DFT results

compound  case  theory  remark  Arrhenius E_des for intact molecular desorption at 250 °C [eV]  common logarithm of k_des in s⁻¹ for the molecularly adsorbed species leaving intact at 150 °C  common logarithm of k_des in s⁻¹ for the molecularly adsorbed species leaving intact at 250 °C  common logarithm of k_des in s⁻¹ for the molecularly adsorbed species leaving intact at 350 °C  common logarithm of k_des in s⁻¹ for the molecularly adsorbed species leaving intact at 450 °C
amorphous SiO2 with 4.1 OH per nm²  (dimethylamino)dimethyl(octyl)silane adsorbed, 2.90 nm² cell  transition-state theory on rev-vdW-DF2//r2SCAN+rVV10  not checked against measurements; crowded by its periodic images; one patch of a glass that a learned potential made; the slab has a lower form  1.22  5.5  8.3  10.1  11.5